Pd₄GaAl₃ [R3]
functional: r2SCAN-L
average DOS within approximately ±0.4 eV of the Fermi level: 0.277 states/eV per atom

Sc₄CSe₃ [I4/mmm]
functional: r2SCAN+rVV10
average DOS within approximately ±0.4 eV of the Fermi level: 0.401 states/eV per atom

Ta4MoS3Se7 [Cm]
functional: r2SCAN+SOC
average DOS within approximately ±0.4 eV of the Fermi level: 0.500 states/eV per atom

Ir6Te15Se [P1], middle pair
functional: r²SCAN
average DOS within approximately ±0.4 eV of the Fermi level: 0.317 states/eV per atom
pair interaction energy E_int (negative values indicate attraction): -0.262 eV